{"compound": "Cl-terminated Si(100)-(2×1) with 6.8 Cl per nm² replaced by F", "system": "one impact of a neutral 25 eV Ar atom, θ = 0°, impact point 0.1 Å from the uppermost Si atom, impact parameter 0.59 Å to an F at +1.5 Å and 0.10 Å to an Si at 0 Å relative to the top, Ts = 0 K", "method": "RPBE on r²SCAN geometries", "remark": "not checked against measurements; one trajectory, not a mean", "energy of the relaxed post-impact slab and all outgoing species at rest, relative to the initial slab plus the isolated projectile [eV]": 3.24}
{"compound": "Si0.5Ge0.5(100)-2×1 passivated with one chlorine atom per dimer atom", "system": "one impact of a neutral 25 eV Ar atom, θ = 0°, impact point 0.1 Å from the uppermost Si atom, impact parameter 0.64 Å to an Cl at +1.9 Å and 0.10 Å to an Si at 0 Å relative to the top, Ts = 0 K", "method": "DFT-r2SCAN", "remark": "not checked against measurements; a longer run might end differently; one trajectory, not a mean", "energy of the relaxed post-impact slab and all outgoing species at rest, relative to the initial slab plus the isolated projectile [eV]": 4.68}
{"compound": "clean Al(100)", "system": "one impact of a neutral 25 eV Ar atom, θ = 0°, trajectory passing 1.06 Å from one outermost Al and 1.96 Å from a second outermost Al, substrate at 0 K", "method": "DFT-r2SCAN", "remark": "not checked against measurements; one trajectory, not a mean", "energy of the relaxed post-impact slab and all outgoing species at rest, relative to the initial slab plus the isolated projectile [eV]": 1.06}
{"compound": "adsorbate-free buckled-dimer Ge(100)-p(2×2) surface", "system": "one impact of a neutral 25 eV Ar atom, normal incidence, impact parameter 1.00 Å to Ge (1.6 Å below the top) and 1.57 Å to another Ge (3.0 Å below the top), slab at 0 K", "method": "DFT-r2SCAN", "remark": "not checked against measurements; not converged with the k-mesh; one trajectory, not a mean", "energy of the relaxed post-impact slab and all outgoing species at rest, relative to the initial slab plus the isolated projectile [eV]": 4.53}
{"compound": "initially bare TiN(100), after 5.6 exchanges per nm² of N for O", "system": "one impact of a neutral 25 eV Ar atom, normal incidence, impact line 1.02 Å from a top O atom and 1.35 Å from a Ti atom 0.2 Å below the top, slab at 0 K", "method": "r²SCAN+rVV10 on r²SCAN geometries", "remark": "not checked against measurements; one trajectory, not a mean", "energy of the relaxed post-impact slab and all outgoing species at rest, relative to the initial slab plus the isolated projectile [eV]": 1.89}
{"compound": "uncovered amorphous Al2O3 surface", "system": "one impact of a neutral 35 eV Ar atom, θ = 0°, impact point 0.1 Å from the topmost atom, O, trajectory 0.10 Å from top-level O and 1.49 Å from Al lying 0.5 Å beneath the top, T = 0 K", "method": "RPBE on r²SCAN geometries", "remark": "not checked against measurements; one trajectory, not a mean; a learned potential made the glass", "energy of the relaxed post-impact slab and all outgoing species at rest, relative to the initial slab plus the isolated projectile [eV]": 1.81}
{"compound": "reconstructed adsorbate-free β-Si3N4(0001)", "system": "one impact of a neutral 25 eV Br atom, perpendicular incidence, aimed at a spot 0.1 Å from the uppermost Si, trajectory missing an Si 0.6 Å below the top by 0.10 Å and an N at the top by 1.66 Å, substrate temperature 0 K", "method": "DFT-r2SCAN", "remark": "not checked against measurements; one trajectory, not a mean; too near zero to tell its sign", "lasting energy change of the relaxed slab holding the Br and whatever left it, at rest, relative to the untouched slab and the free projectile [eV]": -0.53}
{"compound": "low-quartz SiO2(0001) with 9.7 geminal silanols per square nanometre, in which 6.3 OH per square nanometre have been exchanged for Cl", "system": "one impact of a neutral 50 eV Ar atom, perpendicular incidence, path 1.52 Å from Cl lying 0.7 Å above the top and 1.33 Å from O lying 2.2 Å below the top, slab temperature 0 K", "method": "r²SCAN+rVV10 on r²SCAN geometries", "remark": "not checked against measurements; one trajectory, not a mean", "lasting energy change of the relaxed slab holding the Ar and whatever left it, at rest, relative to the untouched slab and the free projectile [eV]": 3.53}
{"compound": "fluorinated monoclinic HfO2(-111), with 18.3 F per nm²", "system": "one impact of a neutral 25 eV Ar atom, incident at 75° from the normal, on a line that passes 0.66 Å from F 1.8 Å above the top and 1.29 Å from F 1.0 Å above the top, slab at 0 K", "method": "DFT-r2SCAN", "remark": "not checked against measurements; one trajectory, not a mean; too near zero to tell its sign", "energy of the relaxed post-impact slab and all outgoing species at rest, relative to the initial slab plus the isolated projectile [eV]": 0.30}
{"compound": "clean W(100)", "system": "one impact of a neutral 25 eV He atom, 0 K slab, normal-incidence trajectory whose line lies 1.63 Å from one W at the top and 1.06 Å from another W 1.5 Å under the top", "method": "DFT-r2SCAN", "remark": "not checked against measurements; a longer run might end differently; the slab is thin for this impact; one trajectory, not a mean", "lasting energy change of the relaxed slab holding the He and whatever left it, at rest, relative to the untouched slab and the free projectile [eV]": 5.89}
{"compound": "Mo(110)-(2×1)-O, 0.5 ML O in threefold hollow sites", "system": "one impact of a neutral 50 eV Ar atom, incident at 30° from the normal, on a line that passes 0.18 Å from Mo at the top and 1.82 Å from O 1.1 Å above the top, slab at 0 K", "method": "DFT-r2SCAN", "remark": "not checked against measurements; one trajectory, not a mean", "energy of the relaxed post-impact slab and all outgoing species at rest, relative to the initial slab plus the isolated projectile [eV]": 0.43}